Computed values

Ta$_{2}$Ba$_{3}$O$_{8}$ (space group R-3m, No. 166) / HSE06 / calculated band gap 6.06 eV
Mn$_{8}$Ge (space group Fmmm, No. 69) / r2SCAN / shear modulus 34 GPa / Young's modulus 89 GPa